Simulation summary

tetragonal Zr5Si4 (space group #92), Pt in dilute solid solution by DFT (r2SCAN) -> heat of solution of Pt -0.71 eV, heat of solution of Pt at saturation 1.03 eV, change of volume by one atom of Pt 4.3 Å³
SrSnS3 (space group Pnma) by DFT (r2SCAN) -> binding energy of a hydrogen-like donor 43.8 meV, orbital radius of a hydrogen-like donor 9.7 Å, static permittivity that screens a point charge 16.8
TbAl4 (space group Imma), (103) surface by DFT (r2SCAN) -> surface energy 1.2 J/m2
orthorhombic Rh5GeSi2 (space group #55) by DFT (r2SCAN) -> density 9.80 g/cm³, energy above competing phases 60 meV/atom, cohesive energy 5.70 eV/atom, states at Fermi level 0.53 per eV per atom